Calculated properties

optB88-vdW predicts that gamma-TaNO(001) (film thickness 19.2 Å) has an E<sub>vac</sub> − E<sub>VBM</sub> of 6.2 eV.